DFT results

the reaction in which Br2 in water oxidizes the indium–arsenic bond of the InAs model cluster In(OH)2(H2O)-AsH2 (3 further explicit waters, etchant at 1 mol/L, an alternative to the lowest path found, multistep oxidation) was studied in LC-ωPBE-D3(BJ)/SMD//B3LYP-D4 (remark: this method missed its lab check; rough, as a constrained structure stands in for a saddle; the metal has fewer neighbors than in many solids, so may react far more easily than its film; the metal may hold too few waters; ωB97M-V's barriers on metals are below measured ones), where its Gibbs free energy barrier at 25 °C (largest rise from the reactants or any preceding minimum) equals 7.0 kJ mol⁻¹.